{"formula": "4H-SiC", "case": "complex formed by a germanium dopant on a silicon site and a carbon vacancy defect (Ge_{Si}–Vac_{C}), 4H polytype, charge -1, spin 1/2, on the hexagonal site of C and the hexagonal site of Si, about C1 symmetry, nucleus: Si with 3 C at 1.88 to 1.91 Å, with the most spin", "xc": "PBEsol on HSE06 geometries", "remark": "the isotropic part lacks core polarization", "isotropic hyperfine interaction with the ²⁹Si nucleus [MHz]": -380, "anisotropic ²⁹Si hyperfine constant b (A∥ = a + 2b) [MHz]": -40.0}
{"formula": "diamond cubic Si", "sg": "Fd-3m", "case": "interstitial Ir, charge 0, spin 1/2, about Cs symmetry, nucleus: Si with 4 Si at 2.35 to 2.36 Å, 8.12 Å from the atom with the most spin, mean of 2 alike", "xc": "PBEsol on HSE06 geometries", "remark": "the isotropic part lacks core polarization", "isotropic hyperfine interaction with the ²⁹Si nucleus [MHz]": -13.6, "anisotropic ²⁹Si hyperfine constant b (A∥ = a + 2b) [MHz]": -1.36}